Simulation summary

B3LYP-D4/C-PCM with 12 explicit outer waters predicts that [Fe(C<sub>6</sub>H<sub>9</sub>N<sub>3</sub>O<sub>2</sub>)(OH)(H<sub>2</sub>O)<sub>3</sub>]2+ in water (octahedral, sextet, ligand bound by 1 carboxyl O and 1 ring N, protonated at amine N and ring N; ligand, in any protonation state: L-histidinate) has a mean bond length from Fe to the ligand's carboxyl O of 2.078 Å, a mean bond length from Fe to the ligand's ring N of 2.127 Å, a mean bond length from Fe to hydroxide of 1.862 Å, a mean bond length from Fe to water of 2.107 Å, a number of hydrogen bonds donated to the outer waters of 7 and a number of hydrogen bonds accepted from the outer waters of 4.